First-principles data

Formula	Space group	Case	Theory	Remark	Result
(10-10)-oriented Zr8NO2 surface	No. 164	11.7 Å film	r²SCAN+D3(BJ)	-	E_vac − E_F 3.1 eV
WSnS2Te2	No. 8	free-standing 2D crystal, 2 layers	HSE12s	doubtful	E_vac − E_F 5.5 eV
LaZnSbS	No. 166	point defect Hf_{La}, 1 in 8	optPBE-vdW	-	substitution energy E_sub 2.6 eV
(10-10)-oriented Sc3AgAl3Ge2 surface	No. 189	17.5 Å film	r2SCAN	-	surface energy σ 1.2 J/m²
GaAl6PAs6	R3m	neutral Al interstitial, 42-atom cell	r2SCAN	-	greatest distance moved by any host atom 1.685 Å
Cd3Zn3S4Te2	No. 8	neutral point defect Zn_{Cd} (site 3 of 3), 36-atom cell	r2SCAN	-	average outward breathing displacement of the defect's nearest neighbours -0.163 Å; greatest distance moved by any host atom 0.179 Å
CrRuIrGa	-	film with its surfaces parallel to the (110) planes, about 10 Å thick, with Mo for the outermost Cr	v2-sregTM	-	total magnetic moment per atom 0.3 μ_B/atom
La6Ir2CoAu	R3	-	mBEEF	-	density of states within about 0.4 eV of the Fermi energy 0.794 states/eV per atom